Computed values

## GaN (P63mc) with Zr on 1.39% of the Ga sites (6.1×10²⁰ cm⁻³), periodic array of neutral dopants, at the undoped r2SCAN lattice, no spin-orbit coupling
DFT (r2SCAN) results
remark: not checked against measurements
Fermi level above the conduction band edge (undoped host with as many electrons in jellium): 0.970 eV

## Zn$_{2}$SnO$_{4}$ (P$_{4122}$) doped to 1.5×10²¹ cm⁻³ with Mo on the Zn sublattice (6.25% of sites), neutral dopant in a periodic supercell, site coordinated by 6 O, undoped r2SCAN lattice parameters, without SOC
HSE06 on r2SCAN geometries results
remark: not checked against measurements
Fermi level above the conduction band edge: 1.390 eV

## Te_P-doped InAlP$_{2}$ (P-4m2) at 6.25% site fraction, 1.4×10²¹ Te/cm³, neutral dopants arranged periodically in an ordered alloy, fixed undoped r2SCAN cell, without spin-orbit interaction
HSE06 on r2SCAN geometries results
remark: not checked against measurements
Fermi level above the conduction band edge (undoped host with as many electrons in rigid bands): 0.415 eV
density of states at the Fermi level (undoped host with as many electrons in rigid bands): 6.9e+21 per eV per cm³

## InN (P63mc) with Ge on 6.25% of the In sites (2.0×10²¹ cm⁻³), periodic array of neutral dopants, at the undoped r2SCAN lattice, no spin-orbit coupling
DFT (r2SCAN) results
remark: not checked against measurements
Fermi level above the conduction band edge (undoped host with as many electrons in jellium): 2.067 eV

## α-Ga$_{2}$O$_{3}$ (R-3c) with a 6.25% Hf fraction on the Ga sublattice (2.6×10²¹ cm⁻³), without spin-orbit coupling, periodic arrangement of neutral dopant atoms, undoped bulk r2SCAN cell dimensions
HSE06 on r2SCAN geometries results
remark: not checked against measurements
Fermi level above the conduction band edge (undoped host with as many electrons in jellium): 1.926 eV

## Zn-site-doped ZnO (P63mc, [P]/([P]+[Zn]) = 6.25%, N_P = 2.6×10²¹ cm⁻³), periodic neutral doping, host r2SCAN lattice, single mirror plane at the site, without spin-orbit coupling
LAK on r2SCAN geometries results
remark: not checked against measurements
Fermi level above the conduction band edge (undoped host with as many electrons in jellium): 1.746 eV

## MgZnO$_{2}$ in space group Pmc2₁ doped to 1.3×10²¹ cm⁻³ with Ga on the Mg sublattice (6.25% of sites), neutral dopants arranged periodically in an ordered alloy, fixed undoped r2SCAN cell, without spin-orbit interaction
DFT (r2SCAN) results
remark: not checked against measurements
Fermi level above the conduction band edge: 1.082 eV

## diamond (Fd-3m structure) in which antimony substitutes for 3.12% of the carbon atoms (5.5×10²¹ impurities per cubic centimeter), without spin-orbit coupling, periodic arrangement of neutral dopant atoms, undoped bulk r2SCAN cell dimensions
HSE06 on r2SCAN geometries results
remark: not checked against measurements
Fermi level above the conduction band edge (undoped host with as many electrons in rigid bands): 0.654 eV
density of states at the Fermi level (undoped host with as many electrons in rigid bands): 1.5e+22 per eV per cm³

## R-3c α-Ga$_{2}$O$_{3}$ with 1.04% Cl_O (Cl concentration 6.5×10²⁰ cm⁻³), without spin-orbit coupling, periodic arrangement of neutral dopant atoms, undoped bulk r2SCAN cell dimensions
TASK on r2SCAN geometries results
remark: not checked against measurements
Fermi level above the conduction band edge (undoped host with as many electrons in rigid bands): 0.822 eV
density of states at the Fermi level (undoped host with as many electrons in rigid bands): 1.4e+21 per eV per cm³

## cubic SrTiO3 (Pm-3m) with Ta on 12.5% of the Ti sites (2.1×10²¹ cm⁻³), periodic array of neutral dopants, at the undoped r2SCAN lattice, no spin-orbit coupling
TASK on r2SCAN geometries results
remark: not checked against measurements; forms that distort the whole host were lower
Fermi level above the conduction band edge: 0.221 eV

## GaAlAs$_{2}$ (P-4m2) containing 1.4×10²¹ Si atoms/cm³ in place of 12.5% of the Ga atoms, neutral dopants arranged periodically in an ordered alloy, fixed undoped r2SCAN cell, without spin-orbit interaction
HSE06 on r2SCAN geometries results
remark: not checked against measurements; the sampled k-points may miss some valleys
Fermi level above the conduction band edge: 0.491 eV

## InN:C (P6_3mc, N_C = 4.5×10²⁰ cm⁻³, substitutional on 1.39% of the In sublattice), periodic neutral doping, host r2SCAN lattice, single mirror plane at the site, without spin-orbit coupling
TASK on r2SCAN geometries results
remark: not checked against measurements
Fermi level above the conduction band edge: 1.138 eV